First-principles data

In the lab, undoped In2Ge2O7 (C2/m) shows a band gap of 4.43 eV. According to HSE06, W substituting for In in thortveitite-type In2Ge2O7 [C2/m] (1 in 6) (remark: doubtful: the cell isn't fully relaxed) has a computed largest gap near E$_{F}$ of 3.510 eV, a computed E$_{LUMO}$ − E$_{HOMO}$ of 0.089 eV, a net spin magnetization integrated over the cell of 3 Bohr magnetons and a largest local spin magnetic moment μ$_{spin}$ of 1.648 Bohr magnetons. According to r²SCAN, rhombohedral Al$_{4}$Ni$_{2}$Co(0001) [R$\bar{3}$m, rhombohedral] (slab thickness = 19.4 Å) has an electronic density of states near the Fermi level (within about 0.2 eV) of 0.180 states/eV per atom. At the mBEEF level, orthorhombic SiSn(100) [Pnnm, orthorhombic] (12.0 Å thick hydrogen-passivated film) shows a VBM depth below vacuum of 5.24 eV. According to r2SCAN+SOC, Ta$_\text{W}$ in tetragonal Rh$_{2}$WMg [P4/mmm, tetragonal] (1 out of 8) has an electronic density of states near the Fermi level (within about 0.4 eV) of 0.537 states/eV per atom. According to r2SCAN+rVV10+SOC, Ba4CuZn [P4/mmm] (remark: doubtful: it includes the strain energy of another functional's geometry) has an enthalpy of formation of -0.04 eV atom⁻¹. According to r²SCAN, rhombohedral GaMn [R$\bar{3}$m, rhombohedral] has an electronic density of states near the Fermi level (within about 0.4 eV) of 0.583 states/eV per atom, a spin polarisation near the Fermi level of -36.26 % and a largest local spin magnetic moment μ$_{spin}$ of 3.364 Bohr magnetons. According to LDA, hexagonal Sn$_{3}$Pd$_{2}$ [P6$_{3}$/mmc, hexagonal] has a cell volume per atom of 20.7 Å³ per atom. According to PBEsol, rhombohedral NbTaCr$_{2}$C$_{4}$(11$\bar{2}$0) [R$\bar{3}$m, rhombohedral] (slab thickness = 7.7 Å) has an electronic density of states near the Fermi level (within about 0.2 eV) of 0.644 states/eV per atom, a spin polarisation near the Fermi level of 8.21 % and a largest local spin magnetic moment μ$_{spin}$ of 1.255 Bohr magnetons. According to TM, tetragonal PdCoP(100) [P4/nmm, tetragonal] (slab thickness = 7.1 Å) has a WF of 4.81 eV. According to PBEsol, Ca$_\text{La}$ in monoclinic LaSbP$_{2}$ [Cm, monoclinic] (1 out of 9) has a substitution energy E$_{sub}$ of 1.39 eV. At the PBEsol level, tetragonal Al$_{3}$TiN$_{4}$(100) [I4/mmm, tetragonal] (slab thickness = 8.2 Å) shows a surface energy of 1.48 J/m2. According to PBEsol, Sb$_\text{i}^{×}$ in orthorhombic Ga$_{6}$In$_{2}$As$_{3}$Sb$_{5}$ [Fmm2, orthorhombic] (pure-element reservoirs, 32-atom supercell) has an E$_{f}$ of 2.80 eV. According to r²SCAN, orthorhombic BiLaTe(100) [Pnma, orthorhombic] (slab thickness = 12.0 Å) has a WF of 4.47 eV. At the HSE06 level, orthorhombic SrHN(001) [Cmcm, orthorhombic] (slab thickness = 13.6 Å) shows a VBM depth below vacuum of 3.23 eV. According to r2SCAN+D3(BJ), rhombohedral Li$_{2}$HCl(11$\bar{2}$0) [R$\bar{3}$m, rhombohedral] (slab thickness = 15.0 Å) (remark: doubtful: it includes the strain energy of another functional's geometry) has a surface energy of 0.44 J/m2. According to HISS, the (100) surface of MgBiS2Br [C2/m] (6.3 Å film) has a computed energy band gap of 2.42 eV. According to PET-OMat-S (machine-learned potential), Va$_\text{Se}^{×}$ in monoclinic HgIn$_{4}$SeTe$_{2}$ [P2/m, monoclinic] (pure-element reservoirs, 32-atom supercell) has an E$_{f}$ of 1.05 eV. According to HISS+SOC, monoclinic ZnCdMgTe$_{3}$(010) [Cm, monoclinic] (slab thickness = 6.7 Å) has a computed energy band gap of 2.75 eV. At the PBEsol level, Sn$_\text{Ga}$ (4-fold site) in orthorhombic Ga$_{3}$Cu$_{4}$AgY$_{2}$ [C222, orthorhombic] (1 out of 9) shows an electronic density of states near the Fermi level (within about 0.4 eV) of 0.537 states/eV per atom. At the HSEsol level, tetragonal NiPt$_{3}$Fe$_{4}$(110) [P4/mmm, tetragonal] (slab thickness = 7.5 Å) (remark: doubtful: it includes the strain energy of another functional's geometry) shows a surface energy of 2.34 J/m2. According to v2-sregTM, cubic ReYbBa$_{2}$O$_{6}$ [Fm$\bar{3}$m, cubic] has an electronic density of states near the Fermi level (within about 0.4 eV) of 0.523 states/eV per atom. According to r2SCAN+D3(BJ), a nanosheet of monoclinic ZrHf$_{4}$STe$_{9}$ [Cm, monoclinic] (2 monolayers) has an electronic density of states near the Fermi level (within about 0.2 eV) of 0.149 states/eV per atom. At the r²SCAN level, Sc$_\text{Ta}$ (site 1 of 2) in trigonal TiTa$_{2}$SiC$_{4}$ [P3m1, trigonal] (1 out of 8) shows an electronic density of states near the Fermi level (within about 0.4 eV) of 0.265 states/eV per atom. At the HSE06 level, Zn$_\text{Cd}$ in rhombohedral CdNiF$_{6}$ [R$\bar{3}$, rhombohedral] (1 out of 4) shows a computed largest gap near E$_{F}$ of 3.303 eV and a computed E$_{LUMO}$ − E$_{HOMO}$ of 3.303 eV. According to TM, Ta$_\text{i}^{×}$ in monoclinic Pt$_{2}$SnTaSe$_{8}$ [Pm, monoclinic] (pure-element reservoirs, 24-atom supercell) (remark: doubtful: it includes the strain energy of another functional's geometry) has an E$_{f}$ of 0.60 eV. At the AM05 level, Cl$_\text{P}^{×}$ in hexagonal TlBa$_{2}$PCl$_{2}$ [P$\bar{6}$m2, hexagonal] (pure-element reservoirs, 24-atom supercell) shows an E$_{f}$ of -3.00 eV. According to r2SCAN-L, H$_\text{i}^{×}$ in tetragonal La$_{4}$AsTe$_{7}$ [P$\bar{4}$m2, tetragonal] (pure-element reservoirs, 24-atom supercell) (remark: doubtful: it includes the strain energy of another functional's geometry) has an E$_{f}$ of 1.30 eV. At the r²SCAN level, monoclinic CuSr$_{2}$P$_{2}$O$_{8}$(001) [C2/m, monoclinic] (slab thickness = 6.3 Å) (remark: not the ground state) shows a surface energy of 0.42 J/m2. At the HSE06 level, N$_\text{i}^{×}$ in orthorhombic RuW$_{3}$Ta$_{4}$ [Pmmm, orthorhombic] (periodic cell with 32 atoms) shows an electronic density of states near the Fermi level (within about 0.4 eV) of 0.382 states/eV per atom. At the r²SCAN level, tetragonal NbTi$_{2}$Mg [P4/mmm, tetragonal] shows an electronic density of states near the Fermi level (within about 0.4 eV) of 1.237 states/eV per atom. At the r2SCAN+D3(BJ) level, monoclinic WLa$_{2}$O$_{6}$ [P2$_{1}$/c, monoclinic] shows a computed largest gap near E$_{F}$ of 3.456 eV and a computed E$_{LUMO}$ − E$_{HOMO}$ of 3.456 eV. At the PBEsol level, monoclinic GaNi$_{4}$Ta [C2/m, monoclinic] shows a θ$_{D}$ from the mean sound velocity of 385.9 K.